SrCd₂O₃ (#65) by BLYP => calculated band gap 0.00 eV
AlNbO₄ (#216) by MACE-MPA-0 (machine-learned potential) => V/N 24.4 A^3/atom